Computed values

With sX-LDA, we obtain for ScPtLi2 in P4/mmm (at 10 GPa) a theoretical band gap of 0.0 eV.

With RPA@r2SCAN, we obtain for V2CrMo2 in #107 a ΔE_mix vs. I4/mmm V2Cr3 and I4/mmm V2Mo3 of 18.61 meV per atom.

Calculations on zinc-blende magnesium selenide in #216 (under 1 GPa) with r2SCAN yield a theoretical smallest direct gap of 3.429 eV. Measurements on MgSe (zinc blende, F-43m) at ambient pressure find a band gap of 4.05 eV (300 K).

With PBEsol, we obtain for HgZn3S3Te in #160 (+1.6% axial strain in the [1-100] direction) an E_strain of 0.621 meV per atom and a uniaxial stress (tension positive) of 0.914 GPa.

With DD-r2SCANH, we obtain for KTlS in #156 (lattice fixed to that of RbTlS) a theoretical band gap of 2.7 eV.

With r2SCAN, we obtain for Sr2AsBr in #166 a lattice parameter a of 4.552 Å, a unit-cell parameter c of 22.22 Å, a density ρ of 4.124 g/cm^3, an average nearest-neighbour interatomic distance of 3.144 Å, a distance from strontium to the closest atom in its first coordination shell of 3.064 Å and a maximum first-shell bond length around strontium of 3.381 Å.

With G0W0+BSE, we obtain for BaBO3 in #1 an electron–hole binding energy of the lowest direct excitonic state of 3.294 eV and a 589 nm refractive index with excitonic contributions included of 1.750.

With r2SCAN, we obtain for Cd2OTe in #156 (under 1 GPa) (remark: without LO-TO splitting) a highest Γ-point phonon frequency of 424 cm^-1.